With PET-OMat-S (machine-learned potential), we obtain for trigonal Y₂LuAuZn₂ [P3̄m1] a softest optical mode frequency at q = 0 (negative if unstable) of 52.12 cm-1.